* Pb3BiP3O12 in #9: RPBE lattice constant a 10.783 Å, lattice constant b 15.225 Å, lattice constant c 9.317 Å, cell angle β 125.31 degrees